{"compound": "the reaction Rh(CH2CHCH)* → Rh* + CH2CHCH* on Rh(111)", "method": "harmonic transition-state theory on RPBE//rev-vdW-DF2", "log10 of the forward rate coefficient in s⁻¹ at 200 °C": 6.5, "log10 of the forward rate coefficient in s⁻¹ at 300 °C": 7.6, "log10 of the forward rate coefficient in s⁻¹ at 400 °C": 8.4, "log₁₀(k_−1/s⁻¹), reverse step, per site with θ = 1 for each reacting adsorbate, T = 300 °C": 11.1}
{"compound": "antipolar orthorhombic (Pbca) HfO2 with N on 9.38% of the anion sites and compensating vacancies on 4.69% of the O sites", "system": "stress-free, Hf32O55N6 cell", "method": "r2SCAN+rVV10", "remark": "not checked against measurements", "smallest pseudocubic lattice constant [Å]": 5.032, "middle pseudocubic lattice parameter [Å]": 5.074, "maximum pseudocubic lattice parameter [Å]": 5.158}
{"compound": "vacant N site near the interface of Si₃N₄ on both polar faces of GaN", "system": "1.2 Å into the amorphous Si3N4 from interface 1, the Ga face, (0001), of GaN against Si3N4, total charge +2, reaction: H in the N vacancy → the vacancy + H on a nearby anion", "method": "r2SCAN + harmonic transition-state theory", "remark": "one path at one site in one model; a higher saddle may be missing; more than one step, with one saddle converged; only H's modes are counted, with one too many at the saddle; no tunnelling; not checked against measurements", "deuterium kinetic isotope effect (kH/kD) on the forward rate constant at 125 °C": 0.5, "deuterium kinetic isotope effect (kH/kD) on the forward rate constant at 400 °C": 0.7}
{"compound": "gaseous AsI", "system": "name: arsenic monoiodide", "method": "ωB97X-D3(BJ)", "distance between As and I [Å]": 2.462}
{"compound": "gas-phase dissociative ionization e⁻ + Sn(tBu)(NMe2)2 → Sn(tBu)(NMe2)⁺ + NMe2 + 2 e⁻", "method": "ωB97M-V//ωB97X-D3(BJ)", "remark": "not checked against measurements", "0 K thermochemical limit for the reaction [eV]": 8.19}
{"compound": "RuO₃(OH)* → RuO₃* + OH* on Ru(101̄1)", "method": "rev-vdW-DF2", "length of the breaking Ru-O bond in the transition state [Å]": 3.02, "magnitude of the TS imaginary frequency with the slab atoms held fixed [1/cm]": 229, "net Bader charge of the adsorbate at the transition state [e]": -1.84, "ZPVE correction to the forward barrier height [eV]": -0.06}
{"compound": "monoclinic hafnia", "space_group": "P2₁/c, #14", "system": "C incorporated on the O sublattice (C_O), charge state -2, at the O site coordinated by 4 Hf at 2.14–2.25 Å", "method": "r²SCAN", "⟨q_Bader⟩ over 3 Hf atoms at 2.1 Å from the defect centre [e]": 2.50, "Bader charge on a single Hf atom at 2.2 Å from the defect centre [e]": 2.51, "Bader charge on a single O atom at 2.6 Å from the defect centre [e]": -1.29, "⟨q_Bader⟩ over 2 O atoms at 2.7 Å from the defect centre [e]": -1.35, "⟨q_Bader⟩ over 2 O atoms at 2.8 Å from the defect centre [e]": -1.35, "⟨q_Bader⟩ over 3 O atoms at 3.0 Å from the defect centre [e]": -1.29}
{"compound": "tetragonal (P42/nmc) Hf0.5Zr0.5O2 with La on 6.25% of the cation sites and Ta on 6.25% of the cation sites", "system": "stress-free, one quasi-random Hf14Zr14La2Ta2O64 cell", "method": "r²SCAN", "remark": "the same calculation in r2SCAN+rVV10 missed its lab check", "energy relative to the polar orthorhombic Pca2_1 phase [meV per formula unit]": 27.3}
{"compound": "the gas-phase dissociative ionization e⁻ + HfHCl3 → HfHCl2⁺ + Cl + 2 e⁻", "method": "CCSD(T)//ωB97X-D3(BJ)", "remark": "not checked against measurements", "0 K thermochemical limit for the reaction [eV]": 12.97}
{"compound": "GaAs (gallium(III) arsenide)", "system": "Ga vacancy defect (Vac_Ga), in the q = -3 charge state", "method": "r²SCAN", "remark": "such values missed their lab check, which had only other elements; one k-point can split like atoms by about 0.3 eV", "Ga 2p ΔBE (initial state, defective minus perfect crystal, 12-atom average at 3.9 Å from the defect center) [eV]": -0.80}
{"compound": "H-covered pseudomorphic Si₀.₅Ge₀.₅(001)-2×1 with the in-plane lattice of Si, film strain −2.0%", "system": "reaction Si2H6(g) + H* → SiH3* + SiH4(g) (exchange with a surface group; the molecule's Si atom gives one of its own H atoms to the leaving group, and takes the surface's) at a surface Si atom, lateral cell area of 2.36 nm²", "method": "transition-state theory on r2SCAN+rVV10", "remark": "not checked against measurements; one random arrangement of the alloy", "log10[k(800 °C)/s⁻¹], starting from the adsorbed state": 4.1}
{"compound": "free-standing ZrO₂ slab (parent phase: polar orthorhombic Pca21, orientation: (011), cation layers: 8)", "system": "polar c axis, -1.5% in-plane biaxial strain, 1 OH⁻ on the P+ face and 1 H⁺ on the P− face per 37 Å²", "method": "one-shot HSE06 on r2SCAN+rVV10 orbitals and geometries", "remark": "not checked against measurements", "specific surface energy (mean of both faces, relative to the equally strained crystal and free H2O at 0 K) [J/m2]": 1.03, "energy relative to the bulk monoclinic (P21/c) phase without strain and free H2O at 0 K [meV per cation]": 371.1, "energy of the bulk counterpart under the same strain above the strain-free bulk P21/c phase [meV per cation]": 76.9}